Simulation summary

Formula & Space group & System & Theory & Result \\
\hline
Y2RuNi(110) surface & #225 & 4.7 Å film & r2SCAN+rVV10 & DOS near E_F (about ±0.2 eV) 0.754 states/eV per atom \\
SrSn2Te3 & #26 & neutral Ar interstitial, 24-atom cell, from the pure elements & r²SCAN & E_f 2.17 eV \\
AgCrO3F & #12 & - & HSEsol & effective mass of electrons 2.87 m₀ \\
In3Ga3N4As2 & #8 & - & LDA & DOS near E_F (about ±0.4 eV) 0.086 states/eV per atom \\